Simulation summary

CaAl2Si2-type BaCd2As2 in P-3m1, (10-12) surface, ending in half a plane of Ba over Cd by r2SCAN+rVV10 → tensile surface stress averaged over directions 0.1 N/m
BiMnVO₅ (bismuth manganese vanadium oxide) in P1̄ by r2SCAN+U → magnetic moment 0.0 μB/atom